First-principles data

Task: estimate the r2SCAN result for the (123) surface of Ca3Ag6In5 (Immm).
Answer: WF 3.84 eV

Q: What does r2SCAN give for the orthorhombic GaO6TaTi(112) surface (Pna21, no. 33)?
A: The γ_surf is 1.26 J m⁻².

Q: What does r²SCAN+rVV10 give for hexagonal O7P2Si (P63/m, no. 176)?
A: The enthalpy of formation is -2.54 eV per atom.

Q: What does r²SCAN+rVV10 with the gap of HSE06, with independent particles give for orthorhombic SbScTe3 (Pnma, no. 62)?
A: The film k at 193 nm is 1.43 and the index of refraction of the film at 193 nm is 1.22.